Calculated properties

[r2SCAN] IrPt2CuAl8 [C222], neutral Cu-on-Pt antisite (next to 8 Al and 2 Ir), 36-atom cell: D(E) averaged from about 0.4 eV below to about 0.4 eV above E_F = 0.384 states/eV per atom
[r2SCAN] Al₄Ti₂Hf [No. 139], (101) facet, 4.1 Å thin film: D(E) averaged from about 0.2 eV below to about 0.2 eV above E_F = 1.406 states/eV per atom
[PET-MAD-S 1.6+D3(BJ) (machine-learned potential)] HfCu₂S₃ [No. 12]: volume per atom = 18.0 Å3/atom
[EAM (force field)] W₆Ta₅Ti [No. 71]: volume per atom = 16.7 Å3/atom
[r2SCAN+SOC] MoTaSi₂C₄ [No. 156], (112̄0) facet, 6.3 Å thin film: D(E) averaged from about 0.2 eV below to about 0.2 eV above E_F = 0.230 states/eV per atom
[r2SCAN+D3(BJ)] ZrVI6 [P-31m], Br substituting for I, 1 in 18 (remark: not the ground state): a = 7.200 Å, unit-cell edge length c = 6.730 Å, average distance from the dopant site to its 2 nearest neighbors = 2.645 Å, relative variation of the volume per atom = -0.785 %
[PBEsol] Zn₄CdMgO₆ [No. 6], In_{Mg} center, 1 of 4 replaced: substitution energy = 2.68 eV
[PET-OMat-S (machine-learned potential)] AuIrV₅Nb [No. 25]: G_Hill = 82.93 GPa, Young's modulus (Voigt–Reuss–Hill average) = 218.7 GPa, Γ-point frequency of the computational cell's topmost phonon branch = 336.5 cm⁻¹, ΔE_mix vs. Pm3̄ V₆IrAu and Pm3̄ Nb₆IrAu = 40.23 meV/atom, ν_VRH = 0.319, polycrystalline longitudinal sound velocity = 5.471 km/s